First-principles data

With r2SCAN+rVV10, we obtain for RuO4 adsorbate on Si(110) with a complete Si–H termination layer (adsorbed as the whole molecule, 0.80 per square nanometre) (remark: not checked against measurements; at best metastable, as a reacted form is lower in r2SCAN+rVV10; a bond of the surface opens) an adsorption energy (negative if bound) of -2.80 eV. Calculations on an O atom (neighbours Ga at 1.86 Å (which has 4 O), Ga at 1.90 Å (5 O), Ga at 1.90 Å (5 O)) in amorphous indium gallium oxide with an atomic In:Ga ratio of 1:5 (pristine, quenched model 6) with r2SCAN (remark: not checked against measurements; a learned potential made the glass) yield an initial-state oxygen 1s core-electron binding energy minus its mean value in the film without defects of -0.08 eV.